## Ru(0001), with a full layer of H in fcc hollows, F atom (bonded to Ru of the surface; F-surface Ru 2.10 Å) of reacted ClF3 (split into ClF2 (on Ru) and F (on Ru)), coverage 0.99 per nm²
r²SCAN ΔSCF on r²SCAN+rVV10 geometries results
remark: not checked against measurements; other products may be lower
F 1s BE shift (adsorbate-free surface's work function added, ref. average of the inequivalent Cl-bonded F atoms in ClF3 gas): -5.67 eV
initial-state part of the F 1s shift (relative to F bonded to Cl in gaseous ClF3, the mean over its unlike such atoms, after adding the adsorbate-free surface's work function): -2.26 eV
final-state (screening) part of the F 1s shift (relative to F bonded to Cl in gaseous ClF3, the mean over its unlike such atoms, after adding the adsorbate-free surface's work function): -3.41 eV

## clean NiAl(110), F atom (in F5W; bonded to W, and to Al of the surface; F-W 2.07 Å, F-surface Al 1.87 Å; one of 2 alike) of reacted WF6 (split into F5W (on Al and Ni) and F (on Al)), θ = 1.08 nm⁻²
RPBE ΔSCF on r²SCAN+rVV10 geometries results
remark: not checked against measurements; other products may be lower
F 1s BE shift (after adding the work function of the surface without adsorbates, reference: F attached to W in WF6 vapor): -3.27 eV

## SiO2(101) (α-cristobalite, single SiOH: 4.9 nm⁻²), F atom (bonded to W; accepting an H bond from O; one of 4 alike) of intact adsorbed WOF4, θ = 0.61 nm⁻²
HSE06 ΔSCF on r²SCAN+rVV10 geometries results
remark: not checked against measurements
F 1s BE shift (reference: F attached to W in WOF4 vapor): -1.23 eV

## clean α-Al2O3(0001), F atom (in C2H6FSi; bonded to Si, and to Al of the surface) of reacted SiMe3F (split into C2H6FSi (on Al and O) and CH3 (on Al)), θ = 0.73 nm⁻²
r²SCAN ΔSCF on r²SCAN+rVV10 geometries results
remark: not checked against measurements; other products may be lower
core-level F 1s binding-energy shift (relative to F bonded to Si in gaseous SiMe3F): 0.92 eV
initial-state part of the F 1s shift (relative to F bonded to Si in gaseous SiMe3F): 2.11 eV
final-state (screening) part of the F 1s shift (relative to F bonded to Si in gaseous SiMe3F): -1.19 eV

## 4H-SiC (P63mc), Cl on C's site next to interstitial F, 4H polytype, charge 0, on the C site with 4 Si at 1.88 to 1.90 Å, atom: F with 3 Si at 1.75 to 2.11 Å and 1 Cl at 2.19 Å, part of the defect
HSE06 ΔSCF on r²SCAN geometries results
remark: such values missed their lab check, which had only other elements
F 1s core-level shift with respect to F_C in the +1 charge state: -2.21 eV

## HfZrO4 (Pc, monoclinic), carbon–fluorine complex (C_{O}–F_{O}), polar orthorhombic phase, Hf and Zr in alternate (001) planes, charge +1, on the O site with 2 Zr at 2.04 to 2.16 Å and 1 Hf at 2.13 Å and the O site with 2 Hf at 2.04 to 2.13 Å and 1 Zr at 2.17 Å, atom: F with 2 Hf at 2.14 to 2.21 Å, 1 Zr at 2.46 Å and 4 O at 2.53 to 2.75 Å, part of the defect
PBEsol ΔSCF on r²SCAN geometries results
remark: such values missed their lab check, which had only other elements
F 1s core-level shift with respect to F_O in the +1 charge state: -0.28 eV

## bare W(110), F atom (bonded to 2 W of the surface; one of 2 alike) of reacted XeF2 (split into Xe (on W) and 2 × F (on W)), coverage 0.88 per nm²
PBEsol ΔSCF on r²SCAN+rVV10 geometries results
remark: not checked against measurements; other products may be lower
F 1s BE shift (after adding the work function of the surface without adsorbates, reference: F attached to Xe in XeF2 vapor): -2.05 eV

## OH-terminated amorphous HfO2 (6.7 OH nm⁻²), F atom (bonded to Xe; accepting an H bond from O) of intact adsorbed XeF2, θ = 0.84 nm⁻²
HSE06 ΔSCF on r²SCAN+rVV10 geometries results
remark: not checked against measurements; one small patch, and a learned potential made the glass; at best metastable, as a reacted form is lower; less sure, as electrons probably drifted into a level that the hole pulls down
F 1s BE shift (reference: F attached to Xe in XeF2 vapor): -1.08 eV

## fluorite CaF2, substitutional lanthanum on the calcium site, charge +1, atom: F with 1 La at 2.39 Å and 3 Ca at 2.40 Å, 2.4 Å from the defect
r²SCAN ΔSCF results
remark: such values missed their lab check, which had only other elements
F 1s core-level binding energy shift from the defect-free crystal: 0.99 eV
initial-state component of the fluorine 1s XPS chemical shift, referenced to the defect-free host: 1.14 eV
screening contribution to the F 1s binding-energy shift with respect to the pristine crystal: -0.15 eV

## clean C54-TiSi2(001), F atom (in C4F5; bonded to C; F-C 1.36 Å; one of 4 alike) of reacted octafluorocyclobutane (split into F (on Ti), C4F5 (on Ti) and 2 × F (on Si and Ti)), θ = 0.64 nm⁻²
r²SCAN ΔSCF on r²SCAN+rVV10 geometries results
remark: not checked against measurements; the thin slab distorts; the surface is metastable, as it has a lower form; other products may be lower
F 1s BE shift (after adding the work function of the surface without adsorbates, reference: F attached to C in C4F8 vapor): -4.29 eV
F 1s initial-state shift vs. C-bound F in C4F8(g), adsorbate-free surface work function added: -2.30 eV
final-state term of ΔBE(F 1s) vs. F bonded to C in gas-phase C4F8, after adding the work function Φ of the adsorbate-free surface: -1.99 eV

## clean anatase TiO2(101), F atom (bonded to Ti of the surface) of reacted F2 (split into 2 × F (on Ti)), θ = 0.86 nm⁻²
HSE06 ΔSCF on r²SCAN+rVV10 geometries results
remark: not checked against measurements; other products may be lower
ΔE_B(F 1s) relative to F-bound F in F2 gas: -7.29 eV

## bare RuAl(110), F atom (bonded to Al and 2 Ru of the surface) of reacted NF3 (split into N (on Al and Ru) and 3 × F (on Al and Ru)), coverage 1.00 per nm²
r²SCAN ΔSCF on r²SCAN+rVV10 geometries results
remark: not checked against measurements; other products may be lower
F 1s BE shift (after adding the work function of the surface without adsorbates, reference: F attached to N in NF3 vapor): -5.67 eV
F 1s initial-state shift vs. N-bound F in NF3(g), adsorbate-free surface work function added: -2.18 eV
final-state term of ΔBE(F 1s) vs. F bonded to N in gas-phase NF3, after adding the work function Φ of the adsorbate-free surface: -3.49 eV

## wurtzite GaN (P6_3mc, hexagonal), boron–fluorine complex (B_{Ga}–F_{N}), charge 0, atom: F with 1 B at 1.44 Å, part of the defect
HSE06 ΔSCF on r²SCAN geometries results
remark: such values missed their lab check, which had only other elements
F 1s core-level shift with respect to F_N in the +2 charge state: -1.57 eV

## bare Si(100), with buckled dimers (p(2×2)), F atom (bonded to C; one of 6 alike) of intact adsorbed hexafluoroacetylacetone (enol), coverage 0.85 per nm²
PBEsol ΔSCF on r²SCAN+rVV10 geometries results
remark: not checked against measurements
ΔBE(F 1s) relative to F in gas-phase hfacH with F–C bond length 1.34 Å: -1.38 eV

## a-Si3N4 with 4.3 NH2/nm² and 4.3 NH/nm², F atom (bonded to Si of the surface) of reacted SiF4 (split into F3Si (on N) and F (on Si)), θ = 0.86 nm⁻²
r²SCAN ΔSCF on r²SCAN+rVV10 geometries results
remark: not checked against measurements; one small patch, and a learned potential made the glass; the surface is metastable, as it has a lower form; other products may be lower
F 1s BE shift (reference: F attached to Si in SiF4 vapor): -4.73 eV
F 1s BE shift, initial-state part (reference: F bonded to Si in gas-phase SiF4): -2.50 eV
screening contribution to the F 1s binding energy shift with respect to F bound to Si in gaseous SiF4: -2.23 eV

## Mo(110) surface with a 1/2 ML (2×1) oxygen overlayer in threefold sites, F atom (bonded to 3 Mo of the surface; one of 2 alike) of reacted XeF2 (split into Xe (with no bond to the surface) and 2 × F (on Mo)), θ = 0.89 nm⁻²
RPBE ΔSCF on r²SCAN+rVV10 geometries results
remark: not checked against measurements; other products may be lower
F 1s BE shift (after adding the work function of the surface without adsorbates, reference: F attached to Xe in XeF2 vapor): -2.05 eV

## Ir(111)-(2×2) with 0.25 ML of O in fcc sites, F atom (in F2S; bonded to S; one of 2 alike) of reacted SF4 (split into F2OS (with O from the slab, on Ir) and 2 × F (on Ir)), θ = 0.98 nm⁻²
RPBE ΔSCF on r²SCAN+rVV10 geometries results
remark: not checked against measurements; other products may be lower
F 1s BE shift (adsorbate-free surface's work function added, ref. average of the inequivalent S-bonded F atoms in SF4 gas): -2.43 eV

## bare monoclinic ZrO2(-111), F atom (bonded to Zr of the surface) of reacted XeF2 (split into Xe (on Zr) and 2 × F (on Zr)), coverage 0.75 per nm²
r²SCAN ΔSCF on r²SCAN+rVV10 geometries results
remark: not checked against measurements; other products may be lower
F 1s BE shift (reference: F attached to Xe in XeF2 vapor): -2.67 eV
F 1s BE shift, initial-state part (reference: F bonded to Xe in gas-phase XeF2): -1.58 eV
screening contribution to the F 1s binding energy shift with respect to F bound to Xe in gaseous XeF2: -1.09 eV

## bare amorphous InGaZnO4, F atom (bonded to Si, and to Zn of the surface) of intact adsorbed SiF4, coverage 0.86 per nm²
r²SCAN ΔSCF on r²SCAN+rVV10 geometries results
remark: not checked against measurements; one small patch, and a learned potential made the glass
F 1s BE shift (reference: F attached to Si in SiF4 vapor): -2.97 eV
F 1s BE shift, initial-state part (reference: F bonded to Si in gas-phase SiF4): -0.83 eV
screening contribution to the F 1s binding energy shift with respect to F bound to Si in gaseous SiF4: -2.14 eV

## bare InP(110), F atom (bonded to In of the surface) of reacted F2 (split into F (on P) and F (on In)), coverage 0.68 per nm²
PBEsol ΔSCF on r²SCAN+rVV10 geometries results
remark: not checked against measurements; other products may be lower
ΔE_B(F 1s) relative to F-bound F in F2 gas: -9.39 eV

## tetragonal rutile SnO2, fluorine–vacancy complex (F_{O}–V_{O}), charge +1, atom: F with 3 Sn at 2.07 to 2.27 Å, part of the defect
PBEsol ΔSCF on r²SCAN geometries results
remark: such values missed their lab check, which had only other elements
F 1s core-level shift with respect to F_O in the +1 charge state: -0.54 eV

## NiSi(010) (clean surface, Pnma indexing, b = shortest axis), F atom (bonded to Si of the surface) of reacted BF3 (split into BF2 (on Si) and F (on Si)), θ = 0.89 nm⁻²
PBEsol ΔSCF on r²SCAN+rVV10 geometries results
remark: not checked against measurements; the thin slab distorts; the surface is metastable, as it has a lower form; other products may be lower
F 1s BE shift (after adding the work function of the surface without adsorbates, reference: F attached to B in BF3 vapor): -5.01 eV

## clean AlN(10-10), F atom (bonded to Al of the surface) of reacted HF (split into F (on Al) and H (on N)), θ = 1.08 nm⁻²
PBEsol ΔSCF on r²SCAN+rVV10 geometries results
remark: not checked against measurements; other products may be lower
F 1s BE shift (reference: F attached to H in HF vapor): -5.02 eV

## zinc-blende SiGe (F-43m, cubic), fluorine–oxygen complex (F_{i}–O_{i}), an ordered alloy, charge +1, atom: F with 1 Si at 1.67 Å and 1 Ge at 2.11 Å, part of the defect
r²SCAN ΔSCF results
remark: such values missed their lab check, which had only other elements; one k-point can split like atoms by about 0.3 eV
F 1s binding energy minus that of interstitial fluorine in charge state -1: 3.19 eV
initial-state contribution to the F 1s core-level shift relative to interstitial F in charge state -1: 2.70 eV
core-hole screening contribution to the F 1s binding-energy shift with respect to the fluorine interstitial with charge -1: 0.49 eV

## bixbyite In2O3 (Ia-3, cubic), fluorine–fluorine complex (F_{O}–F_{i}), charge 0, atom: F with 3 In at 2.11 to 2.27 Å, 1 F at 2.38 Å and 2 O at 2.63 to 2.70 Å, part of the defect
HSE06 ΔSCF on r²SCAN geometries results
remark: such values missed their lab check, which had only other elements
F 1s core-level shift with respect to F_O in the +1 charge state: -0.77 eV

## hydroxylated wurtzite ZnO(0001), with 5.6 bridging OH per nm², F atom (in C2F3O2; bonded to C; one of 3 alike) of the adsorbed product of the step OH* + CF3COOH → O2CCF3* + H2O, coverage 0.92 per nm²
HSE06 ΔSCF on r²SCAN+rVV10 geometries results
remark: not checked against measurements; the slab has an unscreened polarization field; the product may have lower forms
F 1s BE shift (reference: F attached to C in CF3COOH vapor): -2.47 eV

## clean Cu(111) surface, F atom (in F3Ge; bonded to Ge, and to Cu of the surface; one of 2 alike) of reacted GeF4 (split into F3Ge (on Cu) and F (on Cu)), θ = 1.14 nm⁻²
RPBE ΔSCF on r²SCAN+rVV10 geometries results
remark: not checked against measurements; other products may be lower
F 1s BE shift (after adding the work function of the surface without adsorbates, reference: F attached to Ge in GeF4 vapor): -4.99 eV